Calculated properties

r²SCAN+rVV10 predicts that a stack of MoS2, WS2 and WS2 (bottom to top) in AbA BcB CbC stacking (sites lettered from the bottom, anions in capitals, strained to a common lattice) (remark: not checked against measurements) has a vertical distance between the adjacent surface atomic planes of layers 1 and 2, counted from the bottom of 3.116 Å and a vertical distance between the adjacent surface atomic planes of layers 2 and 3, counted from the bottom of 3.134 Å.
one-shot HSE06 on r²SCAN+rVV10 orbitals and geometries predicts that a free-standing (011) film of 8 cation layers cut from polar orthorhombic (Pca21) ZrO2 (polar axis c, with 2 × (OH⁻ added on the positive face and H⁺ added on the negative face) per 38 Å² cell) (remark: not checked against measurements) has an energy of the parent bulk crystal relative to the bulk monoclinic (P21/c) phase of 62.4 meV per cation.
ωB97X-D3(BJ) gives gaseous GeCl3(NHMe) (name: trichloro(methylamino)germane) a ZPE of 1.617 eV.
ωB97X-D3(BJ) gives the pre-reactive complex in the gas-phase insertion reaction of SiH3N(CH3)2 with SiH2 to give CH3N(CH3)SiH2SiH3 (singlet) a ΔS with respect to the free reactants at 298 K and 1 bar of -168.0 J/(mol K), a N–Si distance for the extra bond between the two reactants of 2.01 Å, a MBO(N–Si) for the additional bond between reactants 1 and 2 of 0.60 and a Σq_Hirshfeld (atoms of reactant 1) of 0.29 e.